Ge1 Se6 Sn4 in Cc was studied in r2SCAN+rVV10, where its energy separation ΔE to the next valence band equals 0.08 eV.

Within r2SCAN meta-GGA, Cd2Os(CN)6 in P-31m is found to have an energy separation ΔE to the next valence band of 0.00 eV.

Within r2SCAN+rVV10, C15H14F2N2Si in P-1 is found to have an energy separation ΔE to the next valence band of 0.00 eV.

Within r2SCAN meta-GGA, C1 F1 N2 Y1 in Cmcm is found to have an energy separation ΔE to the next valence band of 0.40 eV.

Mg5TeSe4 in I-4m2 was studied in r2SCAN+rVV10, where its energy separation ΔE to the next valence band equals 0.65 eV.

Er1 K4 S8 Tb3 in R-3m was studied in r2SCAN+rVV10, where its energy separation ΔE to the next valence band equals 0.00 eV.

Ba2 H1 P1 in P21/c was studied in r2SCAN+rVV10, where its energy separation ΔE to the next valence band equals 0.20 eV.

Within r2SCAN meta-GGA, In1 O2 Tl1 in R-3m is found to have an energy separation ΔE to the next valence band of 0.89 eV.

Na2 Sb1 Se4 Tm1 in P2/m was studied in r2SCAN+rVV10, where its energy separation ΔE to the next valence band equals 0.93 eV.

Within r2SCAN+rVV10, Cl6 La1 Nd1 in P-6 is found to have an energy separation ΔE to the next valence band of 0.00 eV.

NaSnVO5 in C2/c was studied in r2SCAN meta-GGA, where its energy separation ΔE to the next valence band equals 0.32 eV.

C8H12ClCu in P-1 was studied in r2SCAN+rVV10, where its energy separation ΔE to the next valence band equals 0.00 eV.

Within r2SCAN+rVV10, double perovskite Cs2NaErCl6 is found to have an energy separation ΔE to the next valence band of 0.00 eV.

Within r2SCAN meta-GGA, YAcUO6 in P-31c is found to have an energy separation ΔE to the next valence band of 0.15 eV.

Al1 Au1 La2 Te5 in Cmc21 was studied in r2SCAN+rVV10, where its energy separation ΔE to the next valence band equals 0.19 eV.

Within r2SCAN meta-GGA, Ni2In-type SrH2 is found to have an energy separation ΔE to the next valence band of 1.22 eV.